Calculated properties

* CrF₃ (chromium(III) fluoride) (No. 167), neutral vacancy on the fluorine sublattice, F-rich environment, 32 atoms per supercell: PBEsol ΔE_f 4.72 eV